crystal & symmetry & system & functional & density of states within about 0.4 eV of the Fermi level [states/eV per atom] \\
\hline
La6SnP2Se3 & P-1 & - & HISS & 0.283 \\
MgSc2Zn & P4mm & neutral N interstitial, 32-atom cell & hybrid DFT (HSE06) & 0.607 \\